{"compound": "inverse Heusler Mn2RuSi", "space_group": "#216", "method": "revTPSS", "remark": "doubtful: the average over energy may be far from the value at the Fermi level itself, and can even change the other way", "spin polarization P close to the Fermi level [%]": 81.72}
{"compound": "Cd2HgSe2S", "space_group": "#156", "method": "Stillinger-Weber (force field)", "bulk modulus B0 [GPa]": 55}
{"compound": "LiScO2", "space_group": "P41212", "system": "(001) surface, 4.9 Å film", "method": "MACE-MPA-0 (machine-learned potential)", "surface formation energy [J/m^2]": 1.19}
{"compound": "Hf3TaC2N2", "space_group": "#166", "system": "Ti at the Hf position (next to 6 N), 1 in every 12 substituted", "method": "GGA-PBE", "a [angstrom]": 3.209, "lattice parameter c [angstrom]": 31.37, "mean distance between the dopant and its 6 nearest neighbours [angstrom]": 2.245, "ΔV_atom/V_atom [%]": -0.929}